TASK gives near-interfacial O-site N in a heterostructure of amorphous Al<sub>2</sub>O<sub>3</sub> on bixbyite-phase In<sub>2</sub>O<sub>3</sub>(001) (located in bixbyite-type In<sub>2</sub>O<sub>3</sub> at a distance of 7.2 Å from interface 1) (remark: one site in one model; shallow levels aren't counted; the defect moves or rebonds away from this site) a stable charge with the Fermi level at the VBM of bixbyite In2O3 of 4 e.